Calculations on monoclinic nickel phosphorus triselenide (NiPSe3) (C2/m, #12) with DFT-HSE06 (remark: not the ground state) yield a maximum spin magnetic moment on a single atom of 1.460 μ_B. With BEEF-vdW, we obtain for the (10-10) surface of PdNiF6 (R-3) (7.1 Å film) a maximum spin magnetic moment on a single atom of 1.707 μ_B. Calculations on a sheet of monoclinic YFeF6 (C2/m, #12) (2L) with r²SCAN+rVV10 yield a maximum spin magnetic moment on a single atom of 4.127 μ_B. With DFT-r2SCAN, we obtain for a (001) slab of orthorhombic Mg5MnPt6 (Immm, #71) (12.4 Å thick) a maximum spin magnetic moment on a single atom of 4.147 μ_B. Calculations on a (100) slab of orthorhombic SrCrMn2F8 (Cmmm, #65) (10.5 Å thick) with MS0 (remark: not the ground state) yield a maximum spin magnetic moment on a single atom of 4.647 μ_B. Calculations on a (100) slab of tetragonal Pb2HfRuO6 (I4/m, #87) (11.3 Å thick) with DFT-HSE06 yield a maximum spin magnetic moment on a single atom of 1.313 μ_B. Calculations on I substituting for S in NaLiH2S2 (C2) (1 in 8) with DFT-r2SCAN (remark: doubtful: the result may have an error that comes from the set-up or the analysis) yield a maximum spin magnetic moment on a single atom of 0.094 μ_B. With r²SCAN+rVV10, we obtain for MgNi2IrO6 (R3) (remark: doubtful) a maximum spin magnetic moment on a single atom of 1.372 μ_B. Calculations on a (100) slab of monoclinic Co5Pd2 (C2/m, #12) (8.4 Å thick) with DFT-HSE06 (remark: doubtful: the cells may be in different spin or electronic states, so their differences needn't come from the stated change) yield a maximum spin magnetic moment on a single atom of 2.328 μ_B. Calculations on trigonal CsYMnBr6 (P312, #149) with DFT-HSE06 yield a maximum spin magnetic moment on a single atom of 4.679 μ_B. Calculations on cubic Cs2InCrCl6 (Fm-3m, #225) with DFT-HSE06 (remark: not the ground state) yield a maximum spin magnetic moment on a single atom of 2.921 μ_B. With DFT (LDA), we obtain for monoclinic SrVO3 (P2_1/m, #11) a maximum spin magnetic moment on a single atom of 0.945 μ_B.